1. wurtzite gallium nitride (No. 186), Mg replacing Ga adjacent to Cd replacing Ga, charge 0, spin 1, about Cs symmetry, nucleus: Mg with 4 N at 2.02 to 2.06 Å, part of the defect, 2.06 Å from the atom with the most spin: HSE (remark: the isotropic part lacks core polarization) smallest-magnitude principal value of the ²⁵Mg hyperfine tensor 1.70 MHz, intermediate-magnitude principal value of the ²⁵Mg hyperfine tensor 2.61 MHz, ²⁵Mg principal hyperfine coupling constant of largest magnitude 2.65 MHz
2. B1 magnesium oxide, missing O atom adjacent to N replacing O, charge +2, spin 1/2, about C2 symmetry, nucleus: Mg with 4 O at 1.96 to 2.09 Å and 1 N at 2.07 Å, 2.07 Å from the atom with the most spin, mean of 2 alike: HSE (remark: the isotropic part lacks core polarization) smallest-magnitude principal value of the ²⁵Mg hyperfine tensor 3.99 MHz, intermediate-magnitude principal value of the ²⁵Mg hyperfine tensor 4.61 MHz, ²⁵Mg principal hyperfine coupling constant of largest magnitude 4.81 MHz